First-principles data

PBEsol + Kubo-Greenwood gives Al randomly substituted for Sc in Al₃Sc (#221) (mean over directions with stationary atoms, defect-to-lattice-site ratio 12.0:100, or 48% of the scandium positions) (remark: not checked against measurements) a ρ0 of 42.6 micro-ohm cm and a residual resistivity per unit defect concentration of 3.5 μΩ cm per % of sites.
LDA + Kubo-Greenwood on PBEsol geometries gives vacancies created by randomly removing Si atoms in NiSi₂ (#225) (mean over directions with stationary atoms, defect-to-lattice-site ratio 5.8:100, or 9% of the silicon positions) (remark: not checked against measurements) a ρ0 of 73.0 micro-ohm cm and a residual resistivity per unit defect concentration of 13 μΩ cm per % of sites.